compound  case  theory  remark  log10 of the net rate per site in s⁻¹, ignoring competing reactions (150 °C)  log10 of the net rate per site in s⁻¹, ignoring competing reactions (250 °C)  log10 of the net rate per site in s⁻¹, ignoring competing reactions (350 °C)  log10 of the net rate per site in s⁻¹, ignoring competing reactions (450 °C)
clean (110) facet of W  reaction MoO2Cl2 → MoO2Cl* + Cl*, 1.13 nm² surface unit cell, gas-phase pressure of 10 Pa  transition-state theory on optB88-vdW//r2SCAN+rVV10  r2SCAN+rVV10 missed its lab check on sticking probabilities; an upper limit; no saddle was found; the adsorbed molecule has a nearly broken bond  4.3  4.2  4.2  4.1